Computed values

PET-OMat-S (machine-learned potential) gives Sc6AlGaN2 in #225 a volume per atom of 17.1 A^3/atom. DFT (PBEsol) gives Ba2Zn2OSe2F2 in #139 a volume per atom of 18.7 A^3/atom. r2SCAN meta-GGA predicts that Sc2GaAlN4 in P3m1 has a volume per atom of 12.7 A^3/atom. r2SCAN+rVV10 predicts that LaZnSi in #187 (+3% (0001) biaxial strain) has a volume per atom of 23.3 A^3/atom. r2SCAN meta-GGA predicts that Mg4ZnCd3Al4 in P-43m has a volume per atom of 21.6 A^3/atom. DFT (PBEsol) predicts that GeSi2 in #74 (uniaxial strain ∥ [010]: +0.5%) has a volume per atom of 20.9 A^3/atom. HSE06 hybrid DFT gives Nb2V3Fe in R-3m (-3% biaxial strain in the (0001) plane) a volume per atom of 13.8 A^3/atom. HSE06 hybrid DFT gives Pb4Cd2Se5Te in #164 (+1.5% (0001) biaxial strain) a volume per atom of 28.4 A^3/atom. PET-OMat-S (machine-learned potential) gives MnPt2 in #71 (remark: not the ground state) a volume per atom of 15.0 A^3/atom. PET-OMat-S (machine-learned potential) predicts that NiAg2 in #139 has a volume per atom of 15.3 A^3/atom. DFT (PBEsol) predicts that Pb2C in #119 has a volume per atom of 24.4 A^3/atom. PET-OMAD-S (machine-learned potential) gives CuSn2Sb in R3m a volume per atom of 23.7 A^3/atom. r2SCAN+rVV10 gives Pd4PtAg4 in #139 (uniaxial strain ∥ [001]: +2%) a volume per atom of 15.7 A^3/atom. DFT (PBEsol) predicts that MgAl2SnO6 in #146 has a volume per atom of 9.8 A^3/atom. HSE06 hybrid DFT gives Co2RhAl in #123 a volume per atom of 12.7 A^3/atom. DFT-LDA predicts that LiTaIrAl in #216 has a volume per atom of 13.9 A^3/atom. r2SCAN+D3(BJ)-ATM gives BaCdLa2O5 in #71 a volume per atom of 16.9 A^3/atom. DFT (PBEsol) gives LiTiPdAl in #216 a volume per atom of 14.1 A^3/atom. r2SCAN meta-GGA gives V4Rh4Ga2BiSb in I-4 a volume per atom of 17.4 A^3/atom. LAK predicts that antiperovskite Y3TlC in #221 has a volume per atom of 24.5 A^3/atom. PET-MAD-S 1.6+D3(BJ) (machine-learned potential) gives 2H-CrS2 a volume per atom of 16.4 A^3/atom. WC predicts that Ca2Mg3Au in R-3m has a volume per atom of 24.5 A^3/atom. MACE-MPA-0+D3(BJ) (machine-learned potential) gives Zr2TaNb5Se12 in #1 a volume per atom of 23.0 A^3/atom. MACE-MPA-0 (machine-learned potential) predicts that CsNa2Bi in #59 (uniaxial strain ∥ [010]: -1.5%) has a volume per atom of 41.3 A^3/atom. N12 predicts that Cs2GeCl5I in #107 has a volume per atom of 34.4 A^3/atom. DFT (PBEsol) gives SnSi4C5 in Imm2 a volume per atom of 11.3 A^3/atom. DFT (PBEsol) predicts that Al3B3As4Sb2 in #156 has a volume per atom of 19.7 A^3/atom. HSE06 hybrid DFT predicts that TiAu4 in #87 (uniaxial strain ∥ [100]: +0.75%) has a volume per atom of 16.9 A^3/atom. rev-vdW-DF2 predicts that PtPd2 in #63 has a volume per atom of 15.2 A^3/atom. r2SCAN meta-GGA predicts that AlB3AsSb3 in Pmm2 has a volume per atom of 19.4 A^3/atom. HSE06+D3(BJ) predicts that ZrNb2Se4Te2 in #156 has a volume per atom of 22.2 A^3/atom. DFT (PBEsol) gives Ti8Mo2NiPt in #139 (+0.75% (100) biaxial strain) a volume per atom of 15.4 A^3/atom.